DFT results

crystal & case & theory & remark & lower limit of log10 of the uptake rate on Mo(110) over that on Si3N4 (400 °C) & upper limit of log10 of the uptake rate on Mo(110) over that on Si3N4 (400 °C) \\
\hline
bare Mo(110) versus amorphous Si$_{3}$N$_{4}$ with 4.3 NH$_{2}$ and 4.3 NH per nm² & initial uptake of MoCl5 after the inhibitor tris(dimethylamino)(methyl)silane (100 Pa; a full layer wherever it stays), precursor partial pressure 10 Pa & transition-state theory on rev-vdW-DF2//r2SCAN+rVV10 (no better than guessing on published processes) & this method missed its lab check on sticking probabilities; first steps on ideal surfaces, not a film's selectivity; one patch of a glass that a learned potential made; the limits are for a further step that takes 1 s or no time; the slab has a lower form; this approach missed its lab check on selectivity; uptake on Mo(110) may be too high; uptake on Si3N4 may be too high & -0.8 & 0.5 \\